Simulation summary

At the HSE06 level, LiNbO3-type lithium tantalate shows a theoretical E_g^dir of 5.339 eV. In experiments on it, the smallest direct gap is 4.9 eV (298 K).

At the PBEsol level, a (001)-oriented monoclinic zinc tungstate surface (7.4 Å thick film) shows a theoretical E_g^dir of 2.062 eV.